| Crystal | Symmetry | Functional | Formation enthalpy [eV/atom] |
|---|---|---|---|
| Pt5SbSc | P4/mmm, No. 123 | PBEsol | -0.75 |